[GGA-PBEsol] GaAlB2N4 (R3m, rhombohedral), at 10 GPa: average volume per atom = 8.1 Å3/atom
[r2SCAN+D3(BJ)] GaSF (R3m), at 6 GPa: average volume per atom = 16.9 Å3/atom
[MACE-MPA-0 (machine-learned potential)] B2 rhodium aluminide (Pm-3m, cubic): average volume per atom = 13.5 Å3/atom
[r²SCAN] LaThN2I (P21/m, monoclinic), at 3 GPa: average volume per atom = 24.6 Å3/atom
[HSE] Hg3BeSeTe3 (Pmm2, orthorhombic): average volume per atom = 30.2 Å3/atom
[WC] HfCoGa5 (P4/mmm, tetragonal): average volume per atom = 15.7 Å3/atom
[vdW-DF2] Sr2HgI4 (R-3m, rhombohedral): average volume per atom = 50.1 Å3/atom
[r²SCAN] TiGeO4 (I-4m2, tetragonal): average volume per atom = 11.0 Å3/atom